Calculated properties

Q: What does TASK give for O vacancy with added N near the amorphous HfO2/amorphous In2O3 interface (at a depth of 1.0 Å in amorphous HfO2 from interface 1) (remark: one site in one model; a metastable level in HSE06; includes a wider rearrangement of the stack; the same calculation in HSE06 missed its lab check)?
A: The (+4/+3) charge transition level above the VBM of amorphous In2O3 is 1.32 eV, the (+3/+2) charge transition level above the VBM of amorphous In2O3 is 1.28 eV and the (+2/+1) charge transition level above the VBM of amorphous In2O3 is 0.78 eV.